Calculated properties

Crystal & Space group & Case & Theory & Result \\
\hline
MoN2 & P63/mmc & +1.2% uniaxial strain along [11-20] & r²SCAN & cell parameter a 2.916 Å; cell length c 7.712 Å; D$_{calc}$ 7.191 g/cm^3; average nearest-neighbor distance 1.616 Å; shortest N–neighbor distance in the first coordination shell 1.382 Å; maximum first-shell N–neighbour separation r$_{max}$ 1.382 Å \\
Ti-In compound Ti$_4$In$_3$ & P6/mmm & - & GGA-PBEsol & cell parameter a 5.488 Å; cell length c 4.975 Å; D$_{calc}$ 6.857 g/cm^3; average nearest-neighbor distance 2.658 Å \\
La$_3$PS$_2$ & C2/m & - & r²SCAN & cell parameter a 7.284 Å; lattice parameter b 12.62 Å; cell length c 4.210 Å; D$_{calc}$ 5.379 g/cm^3; average nearest-neighbor distance 2.961 Å; average nearest-neighbor distance around S (CN = 6) 2.985 Å \\
Sr$_3$Al$_2$As$_3$P & C2 & -1.2% uniaxial strain along [100] & HSE & cell parameter a 13.33 Å; lattice parameter b 10.41 Å; cell length c 6.813 Å; D$_{calc}$ 4.022 g/cm^3; average nearest-neighbor distance 2.641 Å; shortest As–neighbor distance in the first coordination shell 2.465 Å \\